DFT results

Q: What does v2-sregTM give for SnGe₂C (#160) ((0001) plane strained biaxially by -2%)?
A: The density of states within about 0.2 eV of the Fermi level is 0.078 states/eV per atom.